First-principles data

DFT-r2SCAN gives polar orthorhombic (Pca21) Hf₀.₅Zr₀.₅O₂ with Sc on 6.25% of the cation sites and W on 3.12% of the cation sites (stress-free, one SQS (Zr₁₅Hf₁₄Sc₂WO₆₄), homogeneous switching, polar layers become spacers and spacers become polar) (remark: not checked against measurements; another path to the same state is lower) a switching barrier Eb of 59.4 meV per formula unit.
DFT-r2SCAN predicts that N3≡Ga• + NH₂ near the polar-face SiO₂/GaN interface (interface 1 (SiO₂ on Ga-polar GaN(0001)), 0.6 Å into the GaN) (remark: one site in one model; the passivant also bonds to other atoms; its depth differs with its charge; this method missed its lab check) has a N–H interatomic distance, q = 0 of 1.017 Å, a harmonic-approximation N-H stretch wavenumber ν̃ at q = 0 of 3473 1/cm, a N-H stretching-mode wavenumber including anharmonicity, charge state 0 of 3323 1/cm, a harmonic N–D stretching frequency, charge state 0 of 2538 1/cm and an anharmonic N-D stretch wavenumber at charge state 0 of 2457 1/cm.
transition-state theory with Eckart tunneling on PBE0-D3(BJ)//ωB97X-D3(BJ) gives the exchange reaction In(CH₃)₃(g) + SiF₄(g) → In(CH₃)₂F(g) + SiF₃CH₃(g) (remark: not checked against measurements) a decadic logarithm of the reaction rate constant in cm³ per molecule per second at 100 °C in the high-pressure limit of -23.6, a decadic logarithm of the reaction rate constant in cm³ per molecule per second at 200 °C in the high-pressure limit of -21.8, a decadic logarithm of the reaction rate constant in cm³ per molecule per second at 300 °C in the high-pressure limit of -20.5 and a decadic logarithm of the reaction rate constant in cm³ per molecule per second at 400 °C in the high-pressure limit of -19.6.
r²SCAN+rVV10 predicts that CH₄ adsorbed on hydroxylated tetragonal SrTiO₃(001), SrO-terminated, with 3.3 OH bridging two Sr and 3.3 lattice OH per nm² (coverage 0.83 × 10¹⁴ cm⁻², molecular state) (remark: the real surface's reconstruction is left out; the surface is metastable, as it has a lower form) has a net Bader charge of the adsorbate of -0.02 e and a change in vacuum level on adsorption of -0.02 eV.
r²SCAN+rVV10 predicts that the band of the symmetric N-H stretch of NH2 bonded to Si (one mode per cell) at the reacting site after the step Ru(dmbd)(CO)3 → Ru(dmbd)(CO)2* + CO (dmbd = 2,3-dimethylbutadiene) on β-Si3N4(0001) with 6.0 NH2 and 6.0 NH per nm² (1.5 nm² cell) (remark: such values missed their lab check in r2SCAN+rVV10; the product may have lower forms) has a harmonic wavenumber of 3475 1/cm, an anharmonic wavenumber ν̃_anh (Morse approximation) of 3317 1/cm and a harmonic frequency of the deuterated isotopologue (D replacing H) of 2513 1/cm.
B2GP-PLYP-D3(BJ)//ωB97X-D3(BJ) gives the gas-phase dissociative electron attachment e⁻ + MnCp(CO)(NH3) → Mn(CO)(NH3)⁻ + Cp (remark: not checked against measurements; a ground state's spin is unsure; spin-contaminated) a thermochemical threshold at 0 K of 3.01 eV.
r²SCAN ΔSCF on r²SCAN+rVV10 geometries predicts that an O atom (bonded to Ru, and to La of the surface; one of 3 alike) of intact adsorbed RuO4 on adsorbate-free hexagonal La₂O₃(0001) (adsorbate coverage of 0.83 per nm²) (remark: its lab check passed, but had no case like this; a little less sure, as it converged slowly) has an EB(O 1s) (adsorbate-free surface E_vac = 0, calibrated to one experimental line) of 535.05 eV.
HSE06 ΔSCF on r²SCAN+rVV10 geometries gives an O atom (bonded to 2 Si of the surface; one of 2 alike) of reacted RuO4 (split into ClO2Ru (with Cl from the slab, on Si) and 2 × O (on Si)) on Si(111) surface with each outermost Si atom capped by one Cl atom (adsorbate coverage of 0.87 per nm²) (remark: not checked against measurements; other products may be lower) an O 1s core-electron binding energy shift (ΔCEBE) relative to O bound to Ru in an isolated RuO₄ molecule of -2.70 eV.